Calculations on the band of the Si-O stretch of OH bonded to Si (mixed with the bend of OH bonded to Si; motion of the slab's own bonds; the lower in wavenumber of 2 such; one mode per cell) at the reacting site before the step Ga-O-H* + HfCl4 → Ga-O-HfCl3* + HCl (earlier: GaMe3 binds at O-H and loses Me as CH4, then H2O replaces the grafted group's Me with OH, releasing CH4 (twice)) on α-cristobalite SiO2(101) with 4.9 single silanols per nm² (1.6 nm² cell) with DFT (PBEsol) (remark: not checked against measurements; another conformer than in r2SCAN+rVV10) yield a per-cell infrared absorption intensity for light polarized normal to the surface of 23 km/mol.
With rev-vdW-DF2, we obtain for the band of the bend of OH bonded to two Zn (one mode per cell) at the reacting site after the step O-H* + TiCl4 → O-TiCl3* + HCl on amorphous InGaZnO4 with 6.9 OH/nm² (1.2 nm² supercell) (remark: not checked against measurements; one small patch, and a learned potential made the glass; the product may have lower forms) a per-cell infrared absorption intensity for light polarized normal to the surface of 0.7 km/mol.
Calculations on the band of the skeletal bend at N bonded to two C and two Ru (mixed with the antisymmetric Ru-N stretch of N bonded to two C and two Ru; the 2nd highest in wavenumber of 3 such; one mode per cell) at the reacting site before the step NMe2* → NMe* + CH3* (earlier: NMe2 is adsorbed alone) on bare Ru(0001) (1.0 nm² cell) with DFT (PBEsol) (remark: not checked against measurements) yield a per-cell infrared absorption intensity for light polarized normal to the surface of 0.0 km/mol.
Calculations on the band of the symmetric N-H stretch of weakly hydrogen-bonded NH2 bonded to Si (3 modes per cell) at the reacting site before the step N-H* + RuCp2 → N-Ru(C5H5)* + CpH on (0001) surface of β-Si3N4 bearing 6.0 NH2 and 6.0 NH per square nanometer (1.5 nm² supercell) with rev-vdW-DF2 (remark: not checked against measurements) yield a per-cell infrared absorption intensity for light polarized normal to the surface of 0.1 km/mol.
Calculations on the band of the umbrella of GeH3 bonded to Ge (one mode per cell) at the reacting site after the step Ge2H6(g) → Ge2H5* + H* (at the two atoms of one dimer (bare Ge and bare Ge)) on Si(001)-(2×1) surface terminated with hydrogen except at the reaction site (2.4 nm² supercell) with rev-vdW-DF2 (remark: not checked against measurements; the product may have lower forms) yield a per-cell infrared absorption intensity for light polarized normal to the surface of 1.6 km/mol.